Computed values

DFT (PBEsol) gives the (010) Hf$_3$PTe$_3$ surface [P2$_1$/m, #11] (thickness t = 5.7 Å) a surface formation energy of 1.1 J m⁻². HSE06 hybrid DFT gives Ni$_2$TiSi$_3$ [I4/mmm, #139] a near-Fermi-level density of states (DOS, window half-width ≈ 0.4 eV) of 0.329 states/eV per atom. BLYP gives the (100) surface of SnZn2Sb2 [I4cm] (8.3 Å film) a near-Fermi-level density of states (DOS, window half-width ≈ 0.2 eV) of 0.315 states/eV per atom. rSCAN gives a neutral Sn-on-Te antisite (site 4 of 4) in SnGe3Te4 [Pm] (32-atom cell, from the pure elements) (remark: doubtful: it includes the strain energy of another functional's geometry) an energy of formation of 1.3 eV. rVV10 predicts that ordered Sb$_2$S$_{0.5}$Te$_{2.5}$ [Pm, #6] has a calculated largest spacing between adjacent energy levels near the Fermi level of 0.207 eV and a calculated energy separation between the highest filled and lowest empty states of 0.207 eV. optPBE-vdW predicts that Sb$_{\mathrm{Al}}$ (q = 0) in AlGa$_2$InSb$_4$ [I-4, #82] (32-atom host supercell, chemical potentials taken from the elemental phases) (remark: doubtful: it includes the strain energy of another functional's geometry) has an energy of formation of 2.0 eV. DFT (PBEsol) gives the (11-20) surface of SrNiCu2 [R3m] (4.1 Å film) a near-Fermi-level density of states (DOS, window half-width ≈ 0.2 eV) of 0.558 states/eV per atom. PBEsol+DMFT gives Pt substituting for Au (next to 4 Al, 1 Au and 5 Mn) in Mn2Au3Al [P4mm] (1 in 12) a largest persistent d-electron local moment in the paramagnet of 3.876 Bohr magnetons and a max. d-shell μ$_{inst}$ of 3.961 Bohr magnetons. HSE06 hybrid DFT gives the (10-11) Ni$_6$Ta$_7$ surface [R-3m, #166] (thickness t = 8.3 Å) an electron work function of 4.3 eV. r²SCAN+SOC gives Rh2Zn4GeSi [P-6m2] a near-Fermi-level density of states (DOS, window half-width ≈ 0.4 eV) of 0.189 states/eV per atom. r2SCAN meta-GGA predicts that P$_{\mathrm{O}}$ in a sheet of TlMoOCl$_4$ (1 in every 4 substituted) has an electron affinity of 5.7 eV. vdW-DF2 predicts that Fe substituting for Ti in half-Heusler TiPtGe [F-43m] (1 in 8) has a cell spin magnetic moment of 4 Bohr magnetons and a maximum spin magnetic moment on a single atom of 3.156 Bohr magnetons.